Computed values

## titanium disilicide in Cmcm, no. 63, stoichiometric crystal
r²SCAN + transition-state theory with r²SCAN vibrations results
remark: this method missed its lab check on diffusion in compounds; leaves out a mechanism that could be faster; a lower path may exist
Arrhenius activation energy at 300 °C of the net-transport (not tracer) diffusivity of whole formula units (along a): 4.20 eV
log10 of the net-transport (not tracer) diffusivity of whole formula units in cm²/s at 100 °C (along a): -55.6
log10 of the net-transport (not tracer) diffusivity of whole formula units in cm²/s at 300 °C (along a): -35.8
log10 of the net-transport (not tracer) diffusivity of whole formula units in cm²/s at 400 °C (along a): -30.3
prefactor of the net-transport (not tracer) diffusivity of whole formula units (along a): 10 cm²/s
activation volume of the net-transport (not tracer) diffusivity of whole formula units (along a): 1.61 atomic volumes

## RhAl in Pm-3m, 0.2 at.% excess Rh
r²SCAN + transition-state theory with r²SCAN vibrations results
remark: this method missed its lab check on diffusion in compounds; a lower path may exist
Arrhenius activation energy at 300 °C of the net-transport (not tracer) diffusivity of whole formula units: 3.13 eV
log10 of the net-transport (not tracer) diffusivity of whole formula units in cm²/s at 100 °C: -44.8
log10 of the net-transport (not tracer) diffusivity of whole formula units in cm²/s at 300 °C: -30.0
log10 of the net-transport (not tracer) diffusivity of whole formula units in cm²/s at 400 °C: -25.9
prefactor of the net-transport (not tracer) diffusivity of whole formula units: 0.003 cm²/s
activation volume of the net-transport (not tracer) diffusivity of whole formula units: -0.36 atomic volumes